## clean Ge(001)-(2×1) under −3.0% biaxial strain, neutral Al atom on Ge's site, 1.20 nm² supercell
rev-vdW-DF2//r²SCAN+rVV10 results
remark: r2SCAN+rVV10 missed its lab check
ΔE_seg (L9 → L6), <0 favourable: 0.00 eV

## hydrogen-covered diamond (001) with 2×1 periodicity, neutral Sn atom on C's site, 1.01 nm² supercell
RPBE//r²SCAN+rVV10 results
remark: r2SCAN+rVV10 missed its lab check; includes a rearrangement of the surface
ΔE_seg (L9 → L6), <0 favourable: -0.09 eV

## clean Si(001)-(2×1) under −3.0% biaxial strain, neutral Sb atom on Si's site, 2.22 nm² supercell
RPBE//r²SCAN+rVV10 results
remark: r2SCAN+rVV10 missed its lab check; may include the trapping of the dopant's carrier
ΔE_seg (L9 → L6), <0 favourable: -0.10 eV

## clean Si(001)-(2×1) under +1.5% biaxial strain, neutral Ga atom on Si's site, 2.44 nm² supercell
HSE06-D3(BJ)//r²SCAN+rVV10 results
remark: r2SCAN+rVV10 missed its lab check; a bare dimer is flat rather than buckled in some state; its electronic state is in doubt; may include the trapping of the dopant's carrier; on this stretched face a flat dimer may be lower
ΔE_seg (L9 → L6), <0 favourable: -0.21 eV